Calculated properties

## Pb2SiGe3 (No. 8), +2.4% uniaxial strain along [001]
DFT-LDA results
atomic volume: 26.4 Å3/atom